Formula; Symmetry; System; Theory; Remark; Result
ordered Cd₀.₂Zn₀.₈S₀.₈Se₀.₂; Imm2; neutral zinc vacancy (site 4 of 4), periodic cell with 30 atoms; DFT-PBE; doubtful: the moment doesn't fit the electron count, so bands are partly filled on this k-mesh; "total magnetic moment per cell 0.633 μ_B; maximum local spin moment 0.113 μ_B"
lutetium nickel borocarbide(100); I4/mmm; 5.1 Å thick layer; DFT (LDA); -; "mean nearest-neighbor separation 1.799 Å; extent of the slab's atomic coordinates along the surface normal 3.571 Å; min. internuclear distance 1.440 Å"
gallium monotelluride; R3m; two-dimensional (2D) nanosheet, thickness of 4 layers; SCAN; -; m_h* (harmonic average over directions) 1.004 m_0
Ge2 Si2 Ti1 V1(110); F222; 8.4 Å thick layer; DFT-PBE; -; electron work function 4.10 eV